Calculated properties

Formula	Symmetry	Theory	Anisotropy constant K [MJ/m³]	Magnetocrystalline anisotropy energy [meV per magnetic atom]
Ru2V2Y	I4/mmm	r2SCAN + SOC	0.099	0.027